DFT results

HSE06 hybrid DFT gives STe2Zn3 [C222, no. 21] (-2.25% (001) biaxial strain, out-of-plane dimension fixed) an average nearest-neighbor distance of 2.519 Å, a minimum first-shell distance around S of 2.425 Å and a maximum first-shell bond length around sulfur of 2.425 Å.
r²SCAN+D3(BJ) gives C4H5N3O5 [P-1, no. 2] (-3.6% (001) biaxial strain, out-of-plane dimension fixed) an average nearest-neighbor distance of 1.140 Å, a minimum first-shell distance around N of 1.035 Å and a maximum first-shell bond length around nitrogen of 1.350 Å.
r2SCAN meta-GGA predicts that Ni4CuAl3 [P4/mmm] (on the lattice of Ni4AuAl3) has an average nearest-neighbor distance of 2.517 Å and a ⟨d⟩ from the Cu site to its 12 NNs of 2.625 Å.
r2SCAN meta-GGA gives NbP2 [C2/m, no. 12] (+3% (001) biaxial strain, out-of-plane dimension fixed) an average nearest-neighbor distance of 2.505 Å, a minimum first-shell distance around P of 2.234 Å and a maximum first-shell bond length around phosphorus of 3.011 Å.
r²SCAN+D3(BJ) predicts that Hf2S3Te [P3m1, no. 156] (at the lattice parameters of Pt2S3Te) has an average nearest-neighbor distance of 2.537 Å and a ⟨d⟩ from the Hf site to its 6 NNs of 2.566 Å.
DFT (PBEsol) gives Fe4NbRh [F-43m, no. 216] (UUDD spin arrangement) an average nearest-neighbor distance of 2.470 Å.
HSE06 hybrid DFT predicts that Ba2MgF6 [I4/mmm] (+1.5% shear strain between [001] and [100]) has an average nearest-neighbor distance of 2.241 Å, a minimum first-shell distance around Ba of 2.586 Å and a maximum first-shell bond length around barium of 3.255 Å.
r2SCAN meta-GGA gives AlCuRh2 [P2/m, no. 10] (at the lattice parameters of Ni2CuAl) an average nearest-neighbor distance of 2.474 Å and a ⟨d⟩ from the Rh site to its 12 NNs of 2.530 Å.
r2SCAN meta-GGA gives AsCsCu [C2/m, no. 12] (remark: doubtful: the k-mesh, or the interpolation on it, may be too coarse) an average nearest-neighbor distance of 2.726 Å, a minimum first-shell distance around Cu of 2.317 Å and a maximum first-shell bond length around copper of 2.521 Å.
r2SCAN meta-GGA predicts that K2AgCl [Cmcm] (+2.25% shear strain between [001] and [100]) has an average nearest-neighbor distance of 3.026 Å, a minimum first-shell distance around Cl of 3.100 Å and a maximum first-shell bond length around chlorine of 3.276 Å.
DFT (PBEsol) gives Br2ClHTl4 [P2/m, no. 10] (at the lattice parameters of Cs4HClBr2) an average nearest-neighbor distance of 2.891 Å and a ⟨d⟩ from the Tl site to its 6 NNs of 3.542 Å.
r2SCAN meta-GGA gives In4NAs3 [Pmm2] (+1.5% biaxial strain in the (001) plane, other dimensions held) an average nearest-neighbor distance of 2.434 Å, a minimum first-shell distance around In of 2.213 Å and a maximum first-shell bond length around indium of 2.627 Å.
HSE06 hybrid DFT gives Mg2O6PbZr [R3, no. 146] (+3% (0001) biaxial strain, out-of-plane dimension fixed) an average nearest-neighbor distance of 2.096 Å, a minimum first-shell distance around Mg of 2.108 Å and a maximum first-shell bond length around magnesium of 2.249 Å.
r2SCAN meta-GGA predicts that Sc2CuAl3 [P3m1] (on the lattice of Sc2CuGa3) has an average nearest-neighbor distance of 2.590 Å and an Al-site bond distance averaged over the first neighbor shell of 2.657 Å.
DFT (PBEsol) gives CsInI3 [R-3c] (on the lattice of CsInBr3) an average nearest-neighbor distance of 3.025 Å and a ⟨d⟩ from the I site to its 2 NNs of 2.864 Å.
r2SCAN meta-GGA predicts that Sb2SrV [R-3m, no. 166] (at the lattice parameters of SrZrSb2) has an average nearest-neighbor distance of 3.010 Å and a ⟨d⟩ from the V site to its 6 NNs of 2.870 Å.